First-principles data

| Crystal | Space group | System | Method | Surface energy per unit area [J/m²] |
|---|---|---|---|---|
| PtRhAs | Fm$\bar{3}$m | (100) surface | r2SCAN+rVV10 | 1.33 |